formula & space group & system & method & remark & result \\
\hline
K2SnSeTe & P21/m & - & DFT (PBEsol) & - & bulk modulus 15 GPa \\
Ga4Se3S & P-6m2 & - & SCAN+rVV10 & - & computed widest band gap in the vicinity of the Fermi level 1.226 eV; computed energy gap between occupied and unoccupied states 1.226 eV \\
trigonal In$_4$Ag$_2$Au$_3$ & P3m1, no. 156 & neutral In on the Au site (next to 4 Ag and 4 In), 36-atom cell, from the pure elements & optB88-vdW & doubtful: it includes the strain energy of another functional's geometry & E$_f$ 0.66 eV \\
orthorhombic Pd$_2$Mo$_2$VTi & Imma, no. 74 & - & DFT (PBEsol) & - & isotropic aggregate V$_P$ 5.853 km s⁻¹; speed of sound (shear waves, polycrystal) 2.957 km s⁻¹; elastic Debye temperature θ$_D$ 402.8 K \\
tetragonal Zr$_5$Sc$_4$ & I4/mmm, no. 139 & (101) face, 8.1 Å film & r2SCAN meta-GGA & - & surface energy γ 1.57 J/m2 \\
NbNiB2 & Pnma & (001) surface, 8.1 Å film & HSE12 & - & electronic DOS in a window of about ±0.2 eV centered on the Fermi energy 0.377 states/eV per atom \\
monoclinic Ge$_2$BiSb$_3$Te$_8$ & Pm, no. 6 & - & r²SCAN+rVV10 & - & theoretical density 6.543 g cm⁻³; average nearest-neighbor distance 2.966 angstrom; lattice constant a 7.423 angstrom; unit cell dimension b 4.279 angstrom; cell length c 14.12 angstrom; angle between the a and c axes of the conventional cell 99.98 deg \\
V2CrRh5 & Amm2 & - & r2SCAN meta-GGA & not the ground state & electronic DOS in a window of about ±0.4 eV centered on the Fermi energy 0.764 states/eV per atom; DOS spin polarization near E$_F$ -5.23 %; polycrystalline shear modulus in the Voigt-Reuss-Hill approximation 114.4 GPa; isotropic Young's modulus in the Voigt–Reuss–Hill (VRH) scheme 296.9 GPa; mixing energy relative to Cr$_3$Rh$_5$ and V$_3$Rh$_5$ in the Amm2 structure -60.48 meV per atom; polycrystalline Poisson's ratio ν (Hill average) 0.298 \\
La4RhIn & C2/c & Hg substituting for In, 1 in 4 & mBEEF & doubtful: it includes the strain energy of another functional's geometry & energy of substitution 0.03 eV \\
trigonal Al$_6$Cu$_2$CoRh & P3m1, no. 156 & - & r²SCAN+rVV10 & - & electronic DOS in a window of about ±0.4 eV centered on the Fermi energy 0.331 states/eV per atom \\
cubic perovskite strontium metasilicate & - & Na dopant on a Sr site, 1 in 8 & PET-OMAD-S (machine-learned potential) & - & energy of substitution 3.55 eV \\
tetragonal FeMg$_2$O$_4$ & I4$_1$/amd, no. 141 & neutral interstitial N atom, 28-atom cell & PBEsol+DMFT & - & maximum long-time d-shell magnetic moment in the paramagnetic phase 4.653 μB; maximum equal-time d-shell moment 4.684 μB \\
monoclinic PtHgCl$_6$ & C2/m, no. 12 & - & PET-OMat-S+D3(BJ) (machine-learned potential) & - & polycrystalline shear modulus in the Voigt-Reuss-Hill approximation 7.70 GPa; isotropic Young's modulus in the Voigt–Reuss–Hill (VRH) scheme 20.55 GPa; polycrystalline Poisson's ratio ν (Hill average) 0.334 \\
rhombohedral Hf$_2$CN & R3m, no. 160 & neutral Hf monovacancy (next to 1 C and 3 N), 28-atom cell & HSE06 hybrid DFT & - & electronic DOS in a window of about ±0.4 eV centered on the Fermi energy 0.192 states/eV per atom \\
LuCuZnAs2 & P3m1 & (11-20) surface, 6.0 Å film & DFT (PBEsol) & - & CBM depth below vacuum 4.09 eV \\
tetragonal AlCo$_2$Zr$_2$ & P4/mbm, no. 127 & (100) face, 6.9 Å film & SOGGA & - & electronic DOS in a window of about ±0.2 eV centered on the Fermi energy 0.826 states/eV per atom \\
tetragonal CuRbCs$_4$O$_2$Se & P4/mmm, no. 123 & N dopant on an O site, 1 in 8 & HSE06 hybrid DFT & - & net spin magnetisation per cell 1 μB; largest atomic spin magnetic moment 0.491 μB \\
rhombohedral CsHSe & R3m, no. 160 & - & DFT (PBEsol) & - & lattice constant a 5.608 angstrom; cell length c 10.69 angstrom; theoretical density 3.642 g cm⁻³; average nearest-neighbor distance 2.073 angstrom; smallest interatomic separation 1.483 angstrom \\
orthorhombic Sc$_5$Ge$_3$ & Fmmm, no. 69 & Zr dopant on a Sc site (14-fold site), 1 in 20 & DFT (PBEsol) & - & electronic DOS in a window of about ±0.4 eV centered on the Fermi energy 1.071 states/eV per atom \\
SnAgAu$_4$ & - & slab model of the (010) surface, about 13 Å thick (on the ordered crystal's own axes), with In for the outermost Au & DFT (PBEsol) & - & electronic DOS in a window of about ±0.2 eV centered on the Fermi energy 0.329 states/eV per atom \\
half-Heusler TaCoSn & F-43m & Ti substituting for Ta, 1 in 8 & SOGGA & doubtful & net spin magnetisation per cell 0.259 μB; largest atomic spin magnetic moment 0.037 μB \\
tetragonal Ni$_5$PdSe$_8$ & I$\bar{4}$m2, no. 119 & neutral Pd on the Ni site (6-fold site), 28-atom cell, from the pure elements & HSE06 hybrid DFT & doubtful: it includes the strain energy of another functional's geometry & E$_f$ 0.08 eV \\
tetragonal Pt$_4$Co$_5$ & I4/mmm, no. 139 & (100) face, 7.8 Å film & HSE06 hybrid DFT & doubtful: the cells may be in different spin or electronic states, so their differences needn't come from the stated change & magnetization M 1.36 Bohr magnetons per atom \\
orthorhombic CrLaS$_3$ & Pnma, no. 62 & (010) face, 7.5 Å film & HSE06 hybrid DFT & - & average nearest-neighbor distance 2.416 angstrom; separation of the film's two opposite outermost atomic planes 7.077 angstrom; smallest interatomic separation 2.282 angstrom \\
CrB-type GaSc & - & (100) face, 11.9 Å film & r2SCAN meta-GGA & - & work function Φ 3.71 eV \\
Zr8Pd5Pt3Sn2Ge2Si4 & Cm & - & DFT (PBEsol) & - & harmonic mean of the directional hole effective masses 0.545 m_e; mixing energy relative to Zr$_4$Pt$_4$SnGeSi$_2$ and Zr$_4$Pd$_4$SnGeSi$_2$ in the Pm structure -1.140 meV per atom \\
KRhTe2 & R3m & (11-20) surface, 10.2 Å film & DFT (PBEsol) & - & work function Φ 3.58 eV \\
monoclinic B$_4$P$_2$AsSb & Cm, no. 8 & - & BEEF-vdW & doubtful & electron band mass 0.31 m_e \\
tilasite (MgCaAsO$_4$F) & - & P dopant on an O site (3-fold site), 6.25% P & GW (G₀W₀@r²SCAN) & - & computed energy gap between occupied and unoccupied states 3.069 eV \\
rhombohedral Sn$_4$AuNi$_2$ & R$\bar{3}$m, no. 166 & (11$\bar{2}$0) face, 6.3 Å film & DFT (PBEsol) & - & electronic DOS in a window of about ±0.2 eV centered on the Fermi energy 0.594 states/eV per atom \\
monoclinic ScSb$_3$Se$_3$Te$_3$ & Cm, no. 8 & Bi dopant on a Sb site (site 2 of 3), 1 in 9 & HSE06+D3(BJ) & - & computed widest band gap in the vicinity of the Fermi level 0.483 eV; computed energy gap between occupied and unoccupied states 0.483 eV \\
BeCu2Br4 & I-42m & (100) surface, 5.6 Å film & DFT-LDA & - & CBM depth below vacuum 3.57 eV \\